First-principles data

Compound; Symmetry; Theory; net magnetic moment μ [μ_B/atom]
MgTiCu2; I4/mmm; DFT-r2SCAN; 0.03
NbMoIr2; Pmm2; DFT-r2SCAN; 0.00
Cs2TeSe4; Cmcm; DFT-r2SCAN; 0.00
CuZn2AlPo4; I-42m; r2SCAN+rVV10; 0.00
NaMgZr2F11; Cm; DFT-r2SCAN; 0.00
RhPtGa; Pnma; DFT-r2SCAN; 0.11
NiPd2Be3; P4/mmm; DFT-r2SCAN; 0.00
MgFe(OH)4; P-3m1; r2SCAN+rVV10; 0.40
SrSnN2; R-3m; DFT-r2SCAN; 0.00
Mg2Al2Se5; C2; r2SCAN+rVV10; 0.00
SrLuCuS3; Cmcm; HSEsol; 0.00
Cs4CrS4; R3c; DFT-PBE; 0.22